Computed values

According to LAK ΔSCF on r²SCAN geometries, an O atom (neighbours In at 2.04 Å (which has 4 O), In at 2.07 Å (5 O), In at 2.13 Å (5 O); 2.83 Å from the defect) at an O vacancy (charge +2; the missing O was bonded to 3 In; nearest metals In at 2.3 Å, In at 2.4 Å, In at 3.3 Å, In at 3.4 Å and In at 4.0 Å) in amorphous-phase In2O3 (remark: not checked against measurements; a learned potential made the glass; includes a lasting rearrangement of the glass; without the cell's charged background, about 0.2 eV higher per unit of positive charge) has an O 1s binding energy relative to the average for oxygen in the defect-free film of 0.58 eV.

At the r²SCAN ΔSCF level, Al on La's site next to F on O's site in hexagonal La2O3 (space group P-3m1) (charge +1, on the O site with 6 La at 2.73 Å, atom: Al with 4 O at 1.80 to 1.81 Å, part of the defect) (remark: such values missed their lab check, which had only other elements) shows an Al 2p BE shift referenced to the aluminum-on-lanthanum defect with charge 0 of 0.08 eV, an Al 2p BE shift due to initial-state effects, relative to the Al-on-La defect at q = 0 of 0.08 eV and a final-state screening term in ΔE_B(Al 2p) relative to Al_La(q = 0) of 0.00 eV.

At the hybrid DFT (HSE06) level, Fe_Al in AlN (μ_tot(q = +1) = 4 μB, μ_tot(q = 0) = 5 μB) (remark: such energies were too low in their lab check) shows a photon energy of vertical emission on electron capture at charge +1, if radiative of 4.54 eV and a vertical photoionisation energy for hole release from charge state +1 of 1.05 eV.

At the LDA on PBEsol geometries level, randomly distributed substitutional Ru on W sites in WC (space group No. 187) (W-site fraction 24%, overall site fraction 11.8/100) shows a N(E_F) of 0.27 states/(eV atom).

According to r²SCAN+rVV10 on rescaled rev-vdW-DF2 geometries, Sn in place of one Si atom 5.4 Å below the Si-terminated C49-TiSi2(021) surface (axes a < c < b) (remark: the same calculation in rev-vdW-DF2 missed its lab check on pure metals; the real surface would probably be partly covered by its own adatoms) has an energy change on replacing one silicon atom with tin (source: solid α-tin, sink: solid silicon) of 1.59 eV.

According to r²SCAN+rVV10, the band of the O-H stretch of hydrogen-bonded OH bonded to Si (the higher in wavenumber of 2 such; one mode per cell) at the reacting site before the step O-H* + SiMe3(NEt2) → O-SiMe2(NEt2)* + CH4 on amorphous SiO2 surface with 4.1 OH groups per nm² (lateral cell size 1.5 nm²) (remark: such values missed their lab check in r2SCAN+rVV10; one small patch, and a learned potential made the glass; rough for a hydrogen-bonded group) has a Morse-corrected vibrational frequency of 3388 cm^-1.

According to r²SCAN+rVV10//rev-vdW-DF2, MoCl4* dissociation into MoCl3* and Cl* on the Si-terminated (112) surface of tetragonal MoSi2 with 5.6 preadsorbed I atoms per nm² (simulation cell of 1.24 nm² in the surface plane) (remark: the same calculation in rev-vdW-DF2 missed its lab check on clean surfaces' barriers; the surface itself rearranges; the layer rearranges into a higher form than its reference, and a lower one may exist; the barrier may be too high, as the path starts above the reactants' lowest state; the saddle has no imaginary mode on a rigid slab; the search may have missed a lower arrangement of the layer) has an activation energy (E_a) relative to the adsorbed reactant state of 0.77 eV.

According to HSE06 + transition-state theory with a kT/h prefactor, an O vacancy near the interface of SiO2 on both polar faces of 4H-SiC (3.1 Å into the amorphous SiO2 from interface 1, the Si face, (0001), of 4H-SiC against SiO2, total charge 0, reaction: Si-Si + HF → Si-F + H-Si) (remark: one path at one site in one model; not checked against measurements) has a log10(k_f/s⁻¹) with zero-point energy correction at 125 °C of 5.8, a log10(k_f/s⁻¹) with zero-point energy correction at 400 °C of 8.9, a common logarithm of the zero-point-corrected back-reaction rate in s⁻¹ at 125 °C of -16.9 and a common logarithm of the zero-point-corrected back-reaction rate in s⁻¹ at 400 °C of -4.5.